{"compound": "AlN", "system": "B dopant on an Al site neighboring a N interstitial (B_{Al}–N_{i}), charge +3, atom: Al with 4 N at 1.83 to 2.31 Å, 3.1 Å from the defect", "method": "r²SCAN", "Al Bader charge q (ground state) [e]": 2.37, "Δq_Bader(Al) relative to the pristine bulk [e]": -0.03}